Formula, Space group, Theory, Cr orbital moment for magnetization along [−0.24 0.08 1] [Bohr magnetons], Cr orbital moment for magnetization along [1 −0.84 0.41] [Bohr magnetons]
CrNa3O8P2, #12, r2SCAN+SOC, -0.026, -0.026